DFT results

* scandium indium nitride Sc2InN3 (#164), -2% biaxial strain parallel to (10-10): r2SCAN+D3(BJ) hole mass (harmonic mean over directions) 0.421 m_e
* manganese iron bromide MnFeBr4, sheet, +4% in-plane uniaxial strain perpendicular to the shortest lattice vector: DFT (PBE) computed band gap 0.00 eV
* zirconium manganese silicide Zr3Mn8Si (#156), +1.2% uniaxial deformation along [0001]: DFT (PBEsol) net moment 0.04 μB per atom
* potassium bismuth titanium oxide KBiTi2O6 (#123), with the lattice vectors of KBiHf2O6: DFT (PBEsol) computed band gap 1.51 eV [measured: unstrained K0.5Bi0.5TiO3 (alloy, P4mm): optical gap 3.01 eV (ceramic, direct, (αhν)^2 plot, UV-visible Tauc plot)]
* Co-Cu compound CoCu3 (#65), +1.5% biaxial strain parallel to (001): DFT (PBEsol) (remark: doubtful: the average over energy may be far from the value at the Fermi level itself, and can even change the other way) density of states within about 0.2 eV of the Fermi level 0.678 states/eV per atom, spin polarisation near the Fermi level -48.04 %
* VSn2S5Se (P3m1), -2.4% uniaxial strain along [1-100]: HSEsol computed band gap 0.00 eV
* titanium iridium bromide TiIrBr6 (#15): PBE+rVV10L net moment 0.12 μB per atom
* rhombohedral Al4C3, +0.8% biaxial strain parallel to (0001): PW91 hole mass (harmonic mean over directions) 0.712 m_e, energy relative to the unstrained cell 1.886 meV/atom, mean in-plane stress, positive in tension 3.236 GPa
* titanium bromide TiBr2 (#225): DFT (PBE) largest spin moment on one atom 1.634 μB
* lead titanium niobium oxide Pb2TiNbO6 (#123): vdW-DF-C09 density of states within about 0.2 eV of the Fermi level 0.242 states/eV per atom, largest spin moment on one atom 0.001 μB
* half-Heusler LiZnP, uniaxial ε_[110] = +2.25%, ε⊥ = 0: GW (G₀W₀@PBE) computed smallest direct gap 2.245 eV
* barium silver antimonide Ba2AgSb (#225), +1% biaxial strain parallel to (110): MACE-MPA-0 (machine-learned potential) energy relative to the unstrained cell 1.171 meV/atom, mean in-plane stress, positive in tension 0.494 GPa